platinum nickel lead silicide (PtNi3Pb2Si2) (No. 6) (lattice fixed to that of PtNi3Ge2Si2) was studied in GGA-PBE, where its mean NN distance equals 2.312 angstrom and its average distance from the Pb site to its 8 nearest neighbors equals 2.671 angstrom. Pt4GeSi (P-6m2) (on the lattice of Ni4GeSi) was studied in GGA-PBE, where its mean NN distance equals 2.363 angstrom and its average distance from the Pt site to its first coordination shell equals 2.563 angstrom. Within GGA-PBEsol, a sheet of In6Se5S (isotropic in-plane strain of -2.4%) is found to have a mean NN distance of 2.580 angstrom, a vertical height h between the lowest and highest atoms of 5.473 angstrom, a minimum distance from S to its nearest neighbors of 2.509 angstrom and a maximum first-shell S–neighbour separation r_max of 2.509 angstrom. ScAlB2N4 (Pm) (-3% uniaxial strain along [001], other dimensions held) was studied in GGA-PBEsol, where its mean NN distance equals 1.628 angstrom, its minimum distance from B to its nearest neighbors equals 1.489 angstrom and its maximum first-shell B–neighbour separation r_max equals 1.716 angstrom. beta-CoGa (-3.6% [110] uniaxial strain, lateral dimensions fixed) was studied in GGA-PBE, where its mean NN distance equals 2.436 angstrom, its minimum distance from Ga to its nearest neighbors equals 2.436 angstrom and its maximum first-shell Ga–neighbour separation r_max equals 2.495 angstrom. Within GGA-PBEsol, GaAl2 (P-3m1) (+1.5% shear strain between [1-100] and [0001]) is found to have a mean NN distance of 2.851 angstrom, a minimum distance from Ga to its nearest neighbors of 2.870 angstrom and a maximum first-shell Ga–neighbour separation r_max of 3.001 angstrom. As2S3 (arsenic(III) sulfide) (No. 12) (lattice fixed to that of As2Se3) was studied in PBE+D3(BJ), where its mean NN distance equals 2.400 angstrom and its average distance from the S site to its first coordination shell equals 2.620 angstrom. Within GGA-PBE, ScTe2Sb3Se (No. 160) (-3% (10-10) biaxial strain, out-of-plane dimension fixed) is found to have a mean NN distance of 2.897 angstrom, a minimum distance from Sb to its nearest neighbors of 2.818 angstrom and a maximum first-shell Sb–neighbour separation r_max of 3.242 angstrom. Within GGA-PBEsol, tungsten iron nickel boride (W4FeNiB4) (No. 12) (+3% (100) biaxial strain, out-of-plane dimension fixed) is found to have a mean NN distance of 2.122 angstrom, a minimum distance from Ni to its nearest neighbors of 2.131 angstrom and a maximum first-shell Ni–neighbour separation r_max of 2.131 angstrom. Within GGA-PBE, ordered Hf0.5Ti0.5O2 (No. 14) (shear strain of +2.25% between the [001] and [010] directions) is found to have a mean NN distance of 1.986 angstrom, a minimum distance from Ti to its nearest neighbors of 1.947 angstrom and a maximum first-shell Ti–neighbour separation r_max of 2.059 angstrom. molybdenum aluminum nitride (MoAlN2) (No. 123) (lattice fixed to that of MoVN2) was studied in GGA-PBEsol, where its mean NN distance equals 2.098 angstrom and its average distance from the Al site to its 6 nearest neighbors equals 2.099 angstrom. Within GGA-PBEsol, magnesium lanthanum yttrium oxide (MgLaYO4) (No. 107) (lattice fixed to that of MgLaScO4) is found to have a mean NN distance of 2.034 angstrom and an average distance from the Y site to its first coordination shell of 2.162 angstrom. Within GGA-PBE, GeSiN2O (No. 8) (+3% [010] uniaxial strain, lateral dimensions fixed) is found to have a mean NN distance of 1.734 angstrom, a minimum distance from Si to its nearest neighbors of 1.666 angstrom and a maximum first-shell Si–neighbour separation r_max of 1.766 angstrom. tetragonal germania (+2.4% (001) biaxial strain, out-of-plane dimension fixed) was studied in GGA-PBEsol, where its mean NN distance equals 1.895 angstrom, its minimum distance from O to its nearest neighbors equals 1.895 angstrom and its maximum first-shell O–neighbour separation r_max equals 1.978 angstrom. zirconium tantalum silicide (ZrTa2Si6) (No. 21) (-2.4% (010) biaxial strain, out-of-plane dimension fixed) was studied in r2SCAN meta-GGA, where its mean NN distance equals 2.540 angstrom, its minimum distance from Zr to its nearest neighbors equals 2.610 angstrom and its maximum first-shell Zr–neighbour separation r_max equals 2.876 angstrom. Within GGA-PBE, Pb2ScTaS6 (C2/m) (+1% uniaxial strain along [100], other dimensions held) is found to have a mean NN distance of 2.562 angstrom, a minimum distance from S to its nearest neighbors of 2.434 angstrom and a maximum first-shell S–neighbour separation r_max of 2.597 angstrom. Within GGA-PBEsol, In2Ga2Se3Te (Fmm2) (+5.4% shear strain between [010] and [001]) is found to have a mean NN distance of 2.640 angstrom, a minimum distance from Te to its nearest neighbors of 2.639 angstrom and a maximum first-shell Te–neighbour separation r_max of 2.639 angstrom. Within GGA-PBE, CdZnSn2Sb4 (I-4) (-3% uniaxial strain along [100], other dimensions held) is found to have a mean NN distance of 2.724 angstrom, a minimum distance from Cd to its nearest neighbors of 2.808 angstrom and a maximum first-shell Cd–neighbour separation r_max of 2.808 angstrom. Within GGA-PBEsol, Al2GaBNAs3 (Amm2) (on the lattice of Al2GaBNP3) is found to have a mean NN distance of 1.959 angstrom and an average distance from the As site to its first coordination shell of 2.034 angstrom. W2Mo2Se5Te3 (No. 156) (shear strain of +2.4% between the [11-20] and [1-100] directions) was studied in PBE+D3(BJ), where its mean NN distance equals 2.575 angstrom, its minimum distance from Se to its nearest neighbors equals 2.526 angstrom and its maximum first-shell Se–neighbour separation r_max equals 2.561 angstrom. Ga (gallium) (No. 64) (+2% [010] uniaxial strain, lateral dimensions fixed) was studied in GGA-PBEsol, where its mean NN distance equals 2.520 angstrom, its minimum distance from Ga to its nearest neighbors equals 2.520 angstrom and its maximum first-shell Ga–neighbour separation r_max equals 2.804 angstrom. Ga4AlAs5 (Imm2) (-2.25% uniaxial strain along [100], other dimensions held) was studied in GGA-PBEsol, where its mean NN distance equals 2.438 angstrom, its minimum distance from Ga to its nearest neighbors equals 2.439 angstrom and its maximum first-shell Ga–neighbour separation r_max equals 2.456 angstrom. Within r2SCAN meta-GGA, a sheet of TaSnS3Se (isotropic in-plane strain of -1%) is found to have a mean NN distance of 2.489 angstrom, a vertical height h between the lowest and highest atoms of 2.993 angstrom, a minimum distance from Ta to its nearest neighbors of 2.377 angstrom and a maximum first-shell Ta–neighbour separation r_max of 2.649 angstrom. A sheet of CdInAlSe4 (on the lattice of CdInAlS4) was studied in GGA-PBE, where its mean NN distance equals 2.504 angstrom, its vertical height h between the lowest and highest atoms equals 10.44 angstrom and its average distance from the Se site to its first coordination shell equals 2.583 angstrom. GeHfO4 (No. 65) (-2.4% [001] uniaxial strain, lateral dimensions fixed) was studied in GGA-PBE, where its mean NN distance equals 1.944 angstrom, its minimum distance from Hf to its nearest neighbors equals 2.046 angstrom and its maximum first-shell Hf–neighbour separation r_max equals 2.119 angstrom. Within GGA-PBE, cobalt nickel silicide (CoNi3Si8) (No. 166) (shear strain of +3.38% between the [1-100] and [11-20] directions) is found to have a mean NN distance of 2.312 angstrom and a minimum distance from Si to its nearest neighbors of 2.286 angstrom. Within r2SCAN meta-GGA, Cs2PtBr3F3 (No. 42) (lattice fixed to that of Cs2PtCl3F3) is found to have a mean NN distance of 2.435 angstrom and an average distance from the Br site to its first coordination shell of 2.445 angstrom. Within GGA-PBE, MgHg2SeTe2 (P3m1) (on the lattice of MgCd2SeTe2) is found to have a mean NN distance of 2.732 angstrom and an average distance from the Hg site to its 4 nearest neighbors of 2.811 angstrom. MoGeSi (No. 107) (+3% (001) biaxial strain, out-of-plane dimension fixed) was studied in GGA-PBEsol, where its mean NN distance equals 2.629 angstrom, its minimum distance from Si to its nearest neighbors equals 2.610 angstrom and its maximum first-shell Si–neighbour separation r_max equals 2.746 angstrom. Within GGA-PBEsol, a sheet of TiPtSTe3 (-0.75% biaxial strain in its plane) is found to have a mean NN distance of 2.528 angstrom, a vertical height h between the lowest and highest atoms of 3.469 angstrom, a minimum distance from S to its nearest neighbors of 2.356 angstrom and a maximum first-shell S–neighbour separation r_max of 2.474 angstrom. potassium aluminum hafnium oxide (KAlHf2O6) (No. 123) (lattice fixed to that of KScHf2O6) was studied in r2SCAN meta-GGA, where its mean NN distance equals 2.157 angstrom and its average distance from the Al site to its 12 nearest neighbors equals 2.666 angstrom. CdIn2SnO6 (P-6m2) (on the lattice of CdIn2GeO6) was studied in r2SCAN meta-GGA, where its mean NN distance equals 2.045 angstrom and its average distance from the Sn site to its 5 nearest neighbors equals 1.999 angstrom.